Compound, Symmetry, Case, Theory, Remark, Result, experiment
K3GaSe3, P21/c, -1.5% biaxial strain in the (010) plane, PBE, -, lattice constant a 8.070 Å; lattice constant b 13.61 Å; lattice constant c 10.40 Å; density 3.117 g/cm³; mean distance to the nearest neighbour 2.796 Å; shortest distance from K to its first shell of neighbours 3.233 Å, -
GeO4Ti, "F-43m, no. 216", "under biaxial strain of -4.5% in the (001) plane, other dimensions fixed", rigid-ion Morse (force field), -, "energy relative to the unstrained cell 66.20 meV/atom; mean in-plane stress, positive in tension -11.75 GPa", -
Ti2CO, R-3m, +1% biaxial strain in the (11-20) plane, LDA, -, density of states within about 0.2 eV of the Fermi level 0.422 states/eV per atom, -
Ba2O6PbSn, "P4/mmm, no. 123", 2.5 GPa, PBEsol, -, volume 14.7 Å³ per atom, -
As2Au3Zn3, "Pmm2, no. 25", -, PBEsol, -, density of states within about 0.2 eV of the Fermi level 0.330 states/eV per atom, -
Nb2O10TaV, "Pm, no. 6", "(001) biaxial strain, ε = -1.5%", PBEsol, -, "energy relative to the unstrained cell 5.245 meV/atom; mean in-plane stress, positive in tension -4.102 GPa", -
t-Se, -, -, r2SCAN, doubtful: it relaxed to a cell whose proportions differ from the given one's by over 8%, shear modulus (Hill average) 7.77 GPa; Young's modulus (Hill average) 19.73 GPa; elastic constant C11 13.54 GPa; elastic constant C12 5.43 GPa; elastic constant C13 13.84 GPa, "shear modulus = 6.46 GPa (gray), Young's modulus = 23.4 GPa (hexagonal, isotropic average from single-crystal elastic constants, ultrasonics), C11 = 18.7 GPa (hexagonal, single crystal, 300 K), C12 = 7.3 GPa (trigonal, single crystal, 298 K), C13 = 26.2 GPa (hexagonal, single crystal, 300 K)"
ordered Hg0.5Zn0.5Se0.25Te0.75, "Pm, no. 6", "(001) biaxial strain, ε = +1%", Stillinger-Weber (force field), -, volume 29.8 Å³ per atom, -